Compound & Case & Functional & Remark & Result \\
\hline
gas-phase reaction Al(iPr-amd)3 + H2O → Al(OH)(iPr-amd)2 + HiPr-amd & iPr-amd: N,N'-diisopropylacetamidinato & r2SCAN-D4//PBE0-D3(BJ) & not checked against measurements; the barrier from the reactants' complex may be much higher & activation enthalpy at 298 K (one step, from separated reactants) 42.5 kJ/mol \\
anatase (titanium dioxide) & point defect Ge$_{Ti}$, most stable configuration of each charge state & DD-r2SCAN & not checked against measurements & relaxation volume (charge 0) -2.7 Å³; slope of the formation energy with tensile biaxial strain in the (001) plane (charge 0) 45 meV/%; slope of the formation energy with tensile strain under uniaxial stress along [100] (charge 0) 18 meV/% \\
reactant complex of the gas-phase ligand exchange ScCp3 + AlH3 → ScHCp2 + AlH2Cp & spin multiplicity 1 & ωB97X-D3(BJ) & - & Sc-C distance (bond that the reaction breaks) 2.48 Å; Sc-C Mayer bond order (bond that the reaction breaks) 1.02; Al-H distance (bond that the reaction breaks) 1.60 Å; Al-H Mayer bond order (bond that the reaction breaks) 0.95; Sc-H distance (bond that the reaction forms) 5.42 Å; Sc-H Mayer bond order (bond that the reaction forms) 0.00 \\
first transition state in the aqueous cleavage of the Si-Si bond of SiH2(OH)-SiH2OH (a cluster model of silicon) by HF2⁻ & 3 further explicit waters, etchant at 1 mol/L, associative path; at this point: Si-F forms and 2 H transfers & B3LYP-D4/C-PCM & - & Si-Si distance (bond to the leaving group) 2.357 Å; magnitude of the imaginary frequency 136 cm-1; Si-F distance (forming bond) 2.458 Å; angle between the forming bond and the bond to the leaving group 79 degrees \\
clean Si$_{0.75}$Ge$_{0.25}$(001)-(2×1) at the in-plane lattice constant of Si (−1.0% strain) & reaction P (adatom) + Si (top layer) → P (top layer) + Si (adatom) (an adatom's exchange into the top layer), 2.36 nm² surface cell & r2SCAN+rVV10 & one random arrangement of the alloy & zero-point correction to the activation barrier -0.03 eV; zero-point correction to the reaction energy -0.01 eV \\
two-atom system of uncharged Mn and Hg in free space & different orbitals for different spins, lowest state found & scalar-relativistic r2SCAN & spin-contaminated, so the true ground state's may differ & net number of unpaired spins (1.6 Å apart) 5; net number of unpaired spins (1.8 Å apart) 5; net number of unpaired spins (2 Å apart) 5 \\
gaseous MoCp(OMe)2 & name: (cyclopentadienyl)dimethoxomolybdenum & ωB97X-D3(BJ) & - & Hirshfeld charge on the Mo atom 0.51 e; Hirshfeld charge on the cyclopentadienyl ligand -0.09 e; Hirshfeld charge on each methoxo ligand -0.22 e; Hirshfeld spin population on the Mo atom 0.73; Hirshfeld spin population on the cyclopentadienyl ligand 0.11; Hirshfeld spin population on each methoxo ligand 0.08 \\
an isolated pair of neutral Si atoms & lowest electronic state found, the interaction energy over the bare nuclei's repulsion & scalar-relativistic r2SCAN & not checked against measurements & screening function (0.4 Å apart) 0.136; screening function (0.45 Å apart) 0.118; screening function (0.5 Å apart) 0.0978; screening function (0.6 Å apart) 0.0659; screening function (0.7 Å apart) 0.0457; screening function (0.8 Å apart) 0.0328 \\